Rb2Sn2O3 in C2/m was studied in r²SCAN, where its formation energy equals -1.57 eV/atom. Si: silicon with 1 Pt and 1 H added, structure c78ee0 was studied in PBEsol, where its energy from the start equals -0.44 eV. GaP incorporating 32% GaAs and 10^19.3 beryllium atoms per cm³, grown at 1000 °C with anion share 0.5 under a hydrogen pressure of 10^−1 bar and subsequently heat-treated at 550 °C was studied in HSE (33% exact exchange) defect energies in mass action (remark: in holes, at the solubility limit), where its log10 of the doping limit per cm³ equals 19.66. Within r²SCAN, Ir3Ga in Pm-3m is found to have a magnetic moment of 0.00 μB/atom. Within a learned potential, on a structure that the potential relaxed and DFT didn't, TlHf2ZrS6 in P-62m is found to have a volume by a learned potential, on a structure that it relaxed and DFT didn't of 24.01 Å³ per atom, a formation energy by a learned potential, on a structure that it relaxed and DFT didn't of -1.584 eV per atom and an energy above rivals by a learned potential, on a structure that it relaxed and DFT didn't of 31 meV per atom. +0.4% strained GaP with Mg doping of 5 × 10¹⁶ cm⁻³ was studied in effective-mass theory with HSE06 parameters and dopant level, in ionisation statistics, where its freeze-out temperature equals 144 K. Within r²SCAN, the (100) surface of BaAcPd2P2 in P21 is found to have a work function of 2.38 eV. Within r²SCAN, Rb2CdSiO4 in I-4 is found to have a calculated band gap of 3.34 eV.